First-principles data

[r2SCAN+U] CaNiP2O7 [P-1]: electrons per atom (filled shells, Ni 3d) = 8.2, band centre from the valence band top (filled shells, Ni 3d) = -2.30 eV, electrons per atom (filled shells, P 3p) = 1.1, band centre from the valence band top (filled shells, P 3p) = -5.43 eV, electrons per atom (filled shells, O 2p) = 5.1, band centre from the valence band top (filled shells, O 2p) = -3.05 eV
[r2SCAN+rVV10] AgSbCl₆ [C2/m, monoclinic]: electrons per atom (filled shells, Ag 4d) = 9.8, band centre from the valence band top (filled shells, Ag 4d) = -2.22 eV, electrons per atom (filled shells, Sb 5s) = 1.3, band centre from the valence band top (filled shells, Sb 5s) = -11.08 eV, electrons per atom (filled shells, Sb 5p) = 2.2, electrons per atom (filled shells, Cl 3p) = 5.4
[r2SCAN+U] ZnPu₂F₈ [C2/m, monoclinic]: electrons per atom (filled shells, Zn 3d) = 9.9, band centre from the valence band top (filled shells, Zn 3d) = -5.59 eV, electrons per atom (filled shells, Pu 6d) = 0.9, band centre from the valence band top (filled shells, Pu 6d) = -6.06 eV, electrons per atom (filled shells, Pu 5f) = 5.2, band centre from the valence band top (filled shells, Pu 5f) = -0.60 eV
[DFT-r2SCAN] V2WOs [Fm-3m]: electrons per atom (filled shells, V 3d) = 3.9, band centre from the Fermi level (filled shells, V 3d) = -2.53 eV, electrons per atom (filled shells, W 5d) = 5.1, band centre from the Fermi level (filled shells, W 5d) = -2.71 eV, electrons per atom (filled shells, Os 5d) = 6.9, band centre from the Fermi level (filled shells, Os 5d) = -3.62 eV
[DFT-r2SCAN] NaCuZnF₆ [P-31c, trigonal]: electrons per atom (filled shells, Cu 3d) = 8.7, band centre from the valence band top (filled shells, Cu 3d) = -3.37 eV, electrons per atom (filled shells, Zn 3d) = 10, band centre from the valence band top (filled shells, Zn 3d) = -2.59 eV, electrons per atom (filled shells, F 2p) = 5.7, band centre from the valence band top (filled shells, F 2p) = -2.30 eV
[DFT-r2SCAN] Y₆IrIn₂ [Amm2, orthorhombic]: electrons per atom (filled shells, Y 4d) = 2.0, band centre from the Fermi level (filled shells, Y 4d) = -1.51 eV, electrons per atom (filled shells, Ir 5d) = 8.1, band centre from the Fermi level (filled shells, Ir 5d) = -2.67 eV, electrons per atom (filled shells, In 5s) = 1.2, band centre from the Fermi level (filled shells, In 5s) = -5.51 eV
[r2SCAN+rVV10] MgZnTe₂ [Pmc2₁, orthorhombic]: electrons per atom (filled shells, Zn 3d) = 10, band centre from the valence band top (filled shells, Zn 3d) = -6.56 eV, electrons per atom (filled shells, Te 5s) = 1.9, band centre from the valence band top (filled shells, Te 5s) = -10.58 eV, electrons per atom (filled shells, Te 5p) = 5.2, band centre from the valence band top (filled shells, Te 5p) = -1.92 eV
[DFT-r2SCAN] BiPtSe [P213]: electrons per atom (filled shells, Bi 6s) = 1.9, band centre from the Fermi level (filled shells, Bi 6s) = -11.29 eV, electrons per atom (filled shells, Bi 6p) = 2.8, band centre from the Fermi level (filled shells, Bi 6p) = -3.89 eV, electrons per atom (filled shells, Pt 5d) = 8.9, band centre from the Fermi level (filled shells, Pt 5d) = -3.62 eV
[DFT-r2SCAN] Ru₂TaSn [I4/mmm, tetragonal]: electrons per atom (filled shells, Ru 4d) = 7.5, band centre from the Fermi level (filled shells, Ru 4d) = -3.31 eV, electrons per atom (filled shells, Ta 5d) = 3.7, band centre from the Fermi level (filled shells, Ta 5d) = -3.88 eV, electrons per atom (filled shells, Sn 5s) = 1.2, band centre from the Fermi level (filled shells, Sn 5s) = -9.64 eV
[r2SCAN+rVV10] Ba6Ge2Br3Cl [C2/m]: electrons per atom (filled shells, Br 4p) = 5.8, band centre from the Fermi level (filled shells, Br 4p) = -5.45 eV, electrons per atom (filled shells, Cl 3p) = 5.8, band centre from the Fermi level (filled shells, Cl 3p) = -6.24 eV
[r2SCAN+rVV10] Rb₂Li₂US₄ [C2/m, monoclinic]: electrons per atom (filled shells, Rb 4p) = 6.0, band centre from the valence band top (filled shells, Rb 4p) = -11.39 eV, electrons per atom (filled shells, U 6d) = 2.4, electrons per atom (filled shells, U 5f) = 2.9, band centre from the valence band top (filled shells, U 5f) = -0.75 eV, electrons per atom (filled shells, S 3p) = 4.9
[DFT-r2SCAN] YSc₂Zr₂ [P4/mbm, tetragonal]: electrons per atom (filled shells, Y 4d) = 2.0, band centre from the Fermi level (filled shells, Y 4d) = -1.28 eV, electrons per atom (filled shells, Sc 3d) = 1.8, band centre from the Fermi level (filled shells, Sc 3d) = -1.18 eV, electrons per atom (filled shells, Zr 4d) = 3.3, band centre from the Fermi level (filled shells, Zr 4d) = -1.26 eV
[r2SCAN+rVV10] Rb₃ZrTe₃ [C2/m, monoclinic]: electrons per atom (filled shells, Te 5p) = 4.9, band centre from the valence band top (filled shells, Te 5p) = -2.62 eV
[DFT-r2SCAN] Rh₂CrGe [Fm-3m, cubic]: electrons per atom (filled shells, Rh 4d) = 8.4, band centre from the Fermi level (filled shells, Rh 4d) = -3.25 eV, electrons per atom (filled shells, Cr 3d) = 4.9, band centre from the Fermi level (filled shells, Cr 3d) = -1.98 eV, electrons per atom (filled shells, Ge 4s) = 1.4, band centre from the Fermi level (filled shells, Ge 4s) = -9.98 eV
[DFT-r2SCAN] Pd4Cu3Ag2 [C2/m]: electrons per atom (filled shells, Pd 4d) = 9.5, band centre from the Fermi level (filled shells, Pd 4d) = -2.30 eV, electrons per atom (filled shells, Cu 3d) = 9.8, band centre from the Fermi level (filled shells, Cu 3d) = -2.08 eV, electrons per atom (filled shells, Ag 4d) = 9.8, band centre from the Fermi level (filled shells, Ag 4d) = -4.53 eV
[r2SCAN+rVV10] Pt₂TeSe [R3m, rhombohedral]: electrons per atom (filled shells, Se 4p) = 4.3, band centre from the Fermi level (filled shells, Se 4p) = -4.01 eV
[DFT-r2SCAN] Hf₄C₂SbS [P-6m2, hexagonal]: electrons per atom (filled shells, Hf 5d) = 3.0, band centre from the Fermi level (filled shells, Hf 5d) = -3.79 eV, electrons per atom (filled shells, C 2p) = 3.4, band centre from the Fermi level (filled shells, C 2p) = -3.88 eV, electrons per atom (filled shells, Sb 5s) = 1.5, band centre from the Fermi level (filled shells, Sb 5s) = -10.11 eV
[r2SCAN+U] Tl₃Zn₂NiF₉ [P-3m1, trigonal]: electrons per atom (filled shells, Ni 3d) = 8.1, band centre from the valence band top (filled shells, Ni 3d) = -2.56 eV, electrons per atom (filled shells, F 2p) = 5.7, band centre from the valence band top (filled shells, F 2p) = -3.32 eV
[r2SCAN+rVV10] Pb₂In₃PaSe₆ [C2/m, monoclinic]: electrons per atom (filled shells, Pb 6s) = 1.9, band centre from the valence band top (filled shells, Pb 6s) = -7.45 eV, electrons per atom (filled shells, Pb 6p) = 1.6, electrons per atom (filled shells, In 5s) = 1.8, band centre from the valence band top (filled shells, In 5s) = -3.04 eV, electrons per atom (filled shells, In 5p) = 1.0
[DFT-r2SCAN] Ag₅GaAl₂ [Pbam, orthorhombic]: electrons per atom (filled shells, Ag 4d) = 9.8, band centre from the Fermi level (filled shells, Ag 4d) = -5.57 eV, electrons per atom (filled shells, Ga 4s) = 1.3, band centre from the Fermi level (filled shells, Ga 4s) = -6.69 eV, electrons per atom (filled shells, Ga 4p) = 2.5, band centre from the Fermi level (filled shells, Ga 4p) = -3.96 eV
[r2SCAN+rVV10] C16H10FNOS [P-1]: electrons per atom (filled shells, N 2p) = 3.5, band centre from the valence band top (filled shells, N 2p) = -3.16 eV, electrons per atom (filled shells, S 3p) = 3.7, band centre from the valence band top (filled shells, S 3p) = -3.68 eV, electrons per atom (filled shells, F 2p) = 5.3, band centre from the valence band top (filled shells, F 2p) = -5.79 eV
[DFT-r2SCAN] BaFe₂AsN₂ [P2₁/m, monoclinic]: electrons per atom (filled shells, As 4p) = 3.9, band centre from the Fermi level (filled shells, As 4p) = -3.47 eV, electrons per atom (filled shells, N 2p) = 4.1, band centre from the Fermi level (filled shells, N 2p) = -4.08 eV
[r2SCAN+rVV10] AgCuIn₂Se₄ [I-42m, tetragonal]: electrons per atom (filled shells, In 5p) = 1.5, electrons per atom (filled shells, Se 4p) = 4.7, band centre from the Fermi level (filled shells, Se 4p) = -3.42 eV
[r2SCAN+U] Ba₃U₂PuO₉ [C2/m, monoclinic]: electrons per atom (filled shells, Pu 6d) = 1.3, band centre from the valence band top (filled shells, Pu 6d) = -5.55 eV, electrons per atom (filled shells, Pu 5f) = 5.3, band centre from the valence band top (filled shells, Pu 5f) = -1.30 eV, electrons per atom (filled shells, O 2p) = 4.8, band centre from the valence band top (filled shells, O 2p) = -5.03 eV